Simulation summary

LAK on r2SCAN geometries run on a-InGaZnO (In:Ga:Zn = 3:1:2), In atom (bonded to 6 O; 3.81 Å from the defect) at an O vacancy holding one H (charge -1; as H on metal; the missing O was bonded to 1 In and 2 Zn; nearest metals Zn at 1.8 Å, Zn at 2.0 Å, In at 2.1 Å, In at 3.3 Å and Ga at 3.4 Å) (remark: such values missed their lab check, which had only other elements; a learned potential made the glass; it may ionize in a larger cell; metals trap two of the electrons, and in HSE06 such forms are almost never as stable as charge +1) finished: ¹¹⁵In quadrupolar coupling constant C_Q = 318 MHz
PBEsol (partly with r2SCAN force constants) + T-matrix and Boltzmann transport run on ZnInGaO4 [R3m], Ag on In's site, ordered model, neutral, 2 unpaired electrons, 1e20 defects/cm³ (remark: the same calculation in r2SCAN missed its lab check; leaves out scattering by the defect's spin or reorientation; the change in the bonds probably reaches beyond the atoms calculated; the real, disordered material conducts heat much less well) finished: mode-averaged phonon-defect scattering rate at ν = 0.5 THz = 0.0097 ns⁻¹, mode-averaged phonon-defect scattering rate at ν = 1 THz = 0.16 ns⁻¹, mode-averaged phonon-defect scattering rate at ν = 1.5 THz = 0.89 ns⁻¹, mode-averaged phonon-defect scattering rate at ν = 2 THz = 2.6 ns⁻¹, mode-averaged phonon-defect scattering rate at ν = 3 THz = 39 ns⁻¹, mode-averaged phonon-defect scattering rate at ν = 4 THz = 19 ns⁻¹
PBEsol run on rock-salt tantalum monocarbide [Fm-3m, No. 225], V_C-mediated B_C diffusion, path: the lowest for long-range travel (remark: a rival form or path lies close; not checked against measurements) finished: migration volume ΔVm = ∂Em/∂P = 3.9 Å³, strain derivative of the migration barrier for biaxial strain in the (001) plane (tensile positive), minimum over orientations = -212 meV/%, strain derivative of the migration barrier for biaxial strain in the (001) plane (tensile positive), maximum over orientations = -60 meV/%, minimum strain derivative of the migration barrier over orientations, uniaxial stress along [100] (tensile strain positive) = -126 meV/%, maximum strain derivative of the migration barrier over orientations, uniaxial stress along [100] (tensile strain positive) = 4 meV/%
HSE06-D3(BJ)//r2SCAN+rVV10 with a ωB97M-V cluster correction run on slab of Ge(100)-(2×1) with one OH and one H bonded to every dimer, OH lining one side of the row and H the other, etch step (*Ge)2(*GeH)Ge(OH) + HCl(g) → (*Ge)(*GeH)GeCl(OH) + *GeH (HCl breaking the Ge-Ge back bond), at the Ge initially bonded to O at 1.80 Å and to Ge at 2.44, 2.45 and 2.52 Å, breaking its 2.45 Å bond, 1.28 nm² cell (remark: r2SCAN+rVV10 missed its lab check on barriers; a higher saddle may lie on the way; a lower path may exist; the saddle covers only a later part of the step; the saddle covers only part of the step) finished: reverse activation energy = 1.82 eV
r2SCAN on HSE06 geometries run on alpha-aluminum oxide, point defect Rh_Al, charge +2, spin 1, about C1 symmetry, nucleus: O with 3 Al at 1.89 to 2.06 Å and 1 Rh at 1.90 Å, 1.9 Å from the atom with the most spin finished: ¹⁷O NQCC = -4.49 MHz, integrated spin magnetization in the atom's Voronoi volume = 0.163 electrons
r2SCAN-D4/SMD//B3LYP-D4 run on the aqueous cleavage of the Y-O bond of Y(OH)2(H2O)-OSi(OH)3 (a cluster model of a silicate of Y) by acid hydrolysis with H3O⁺, 3 further explicit waters, etchant at 1 mol/L, hydrolysis (remark: this method missed its lab check; the metal has fewer neighbors than in many solids, so may react far more easily than its film; the metal may hold too few waters; ωB97M-V's barriers on metals are below measured ones; forms with a further bridge, which can be much lower, were left out) finished: overall free-energy barrier ΔG‡ (25 °C, largest climb from the reactants or any earlier minimum) = 45.8 kJ mol⁻¹, log10 of the Eyring rate constant per bond (s⁻¹) at 25 °C and 1 M etchant = 4.8
HSE06 run on bixbyite indium(III) oxide, point defect B_In, In site with C2 point symmetry, q = +3, N_unpaired = 1, B in an off-site configuration finished: shortest B–O distance among the neighbors of B and of its initial site = 1.43 angstrom, B–O bond-stretching force constant (closest O atom among the neighbours of B and of its original site) = 15.1 eV/Å², B–O distance for the 2nd nearest O atom among the neighbors of B and of its initial site = 1.49 angstrom, B–O stretching force constant for the 2nd nearest O atom among the neighbors of B and of its initial site = 9.1 eV/Å², distance r(B–O) to the 3rd nearest of the O atoms adjacent to B or to its site before relaxation = 1.51 angstrom, longitudinal spring constant between boron and its 3rd nearest oxygen atom among the neighbors of its relaxed and initial positions = 6.6 eV/Å²
r2SCAN+rVV10 run on Be-doped wurtzite ZnO with Be on 8.33% of cation sites, (0001) thin film under +3% biaxial strain, one quasirandom Zn44Be4O48 supercell (remark: not checked against measurements) finished: kt² = 17.0 %
rev-vdW-DF2 run on Si3H8* → SiH3SiH2SiH2* + H* on a RuSi(110) slab (CsCl type, Ru/Si-terminated) with a preadsorbed Cl coverage of 7.2 nm⁻², surface cell area 0.97 nm² (remark: this method missed its lab check on clean surfaces' barriers; the barrier may be too high, as the path starts above the reactants' lowest state; the saddle has no imaginary mode on a rigid slab; the surface itself rearranges; the layer rearranges into a higher form than its reference, and a lower one may exist; the clean surface was searched harder than the layer; the saddle is mainly another motion than the bond's breaking) finished: change in transition-state energy from the clean surface, with both energies relative to the gas = 2.00 eV
r2SCAN run on Hf-segregated Ru(0001)/α-quartz SiO2(0001) coincidence interface, O-terminated, Ru replaced by a solute atom 0.7 Å from the interface, coverage one solute per 0.82 nm², 13 and 4 surface cells matched, relative rotation 13.9°, SiO2 strained -0.9% and -0.9% (remark: not checked against measurements; an idealized interface, with no sites tried inside the SiO2) finished: E_seg vs. substitutional solute in bulk Ru (E_seg < 0: segregation favored) = -3.19 eV
RPBE run on Zn at the Σ11 (332)[1-10] symmetric tilt grain boundary in fcc Cu, one solute atom per 1.20 nm² (remark: the same calculation in r2SCAN missed its lab check) finished: solute segregation energy to the lowest-energy site from a substitutional site in bulk Cu (negative if bound) = -0.12 eV
RPBE//rev-vdW-DF2 run on the reaction Zr(CH3O)(MeCp)2(CH3)* + H* → Zr(CH3O)(MeCp)(CH3)* + MeCpH* on Si-terminated ZrSi2(021) (axes c < a < b), MeCpH: 1-methylcyclopentadiene (remark: this method puts whole depositions too far uphill) finished: ΔE of reaction with adsorbates at infinite separation = 0.47 eV
ωB97X-D3(BJ) run on gas-phase insertion Mo((CH3)3CN)2Cl2 + SiH2 → Mo((CH3)3CN)2(SiH2Cl)Cl finished: change in entropy from reactants to products at 298 K and 1 bar = -158.9 J/(mol K), change in zero-point energy on reaction = 17.1 kJ mol⁻¹
r2SCAN run on tetragonal rutile stannic oxide, point defect Ga_Sn, q = +1 finished: on-site IFC of Ga (softest axis) = 10.6 eV/Å², middle eigenvalue of the on-site force-constant matrix of Ga = 21.6 eV/Å², maximum principal value of the onsite force-constant tensor Φii of the gallium atom = 22.6 eV/Å²
harmonic transition-state theory on RPBE//rev-vdW-DF2 run on *Mo(HBr)(NH)Br → *Mo(NH)Br + *HBr on β-Mo2N(001) (Mo/N-terminated) (remark: the program warned about an electronic state) finished: log₁₀ of the forward rate constant kf (s⁻¹) at 200 °C = 4.3, log₁₀ of the forward rate constant kf (s⁻¹) at 300 °C = 5.7, log₁₀ of the forward rate constant kf (s⁻¹) at 400 °C = 6.7
r2SCAN+rVV10//rev-vdW-DF2 run on reaction Ni(Me-amd)2(g) + 4 (CH3)2NNH2(g) → Ni(s) + 2 C2H2(g) + 12 HCN(g) + 17 H2(g), Me-amd: N,N'-dimethylacetamidinate (remark: this method missed its lab check, putting depositions too far uphill) finished: ΔEel for the reaction = 26.15 eV, free energy of reaction, ΔGr, at 200 °C and a partial pressure of 1 bar for each gas = 4.29 eV, free energy of reaction, ΔGr, at 300 °C and a partial pressure of 1 bar for each gas = 0.69 eV, free energy of reaction, ΔGr, at 400 °C and a partial pressure of 1 bar for each gas = -2.95 eV